First-principles data

Cu6 Hf1 Sb1 [P4/mmm] by N12 -> average volume per atom 14.1 Å³/atom
alpha-Mg2C3, (001) in-plane biaxial strain of +1% by rSCAN -> average volume per atom 12.6 Å³/atom
NiPt3S4 [Fmmm] by r²SCAN -> average volume per atom 17.9 Å³/atom
Be1 Cu4 Ge2 Se6 Te2 Zn1 [Pm] by PET-OMat-S (machine-learned potential) -> average volume per atom 23.0 Å³/atom
Fe1 Ni3 V2 [P4/mmm] by LDA -> average volume per atom 10.8 Å³/atom
Br1 Cs2 F3 Pd1 [Amm2], (001) in-plane biaxial strain of -1.5% by HSE06 -> average volume per atom 27.0 Å³/atom
Ag3 Fr1 K2 Sb2 [R-3m] by r²SCAN -> average volume per atom 33.4 Å³/atom
Mo3 Rh1 [Pm-3n], (110) in-plane biaxial strain of +0.75% by BEEF-vdW -> average volume per atom 15.7 Å³/atom
As6 Ga7 Sb1 [R3m] by PET-OMat-S (machine-learned potential) -> average volume per atom 24.7 Å³/atom
Nb2 S4 Se2 W1 [P3m1], (0001) in-plane biaxial strain of +3% by r2SCAN+D3(BJ) -> average volume per atom 21.3 Å³/atom
Ag1 Au4 Ga1 [Cmmm] by r²SCAN -> average volume per atom 17.3 Å³/atom
Ag3 Mo5 [Cmm2] by PBEsol -> average volume per atom 15.8 Å³/atom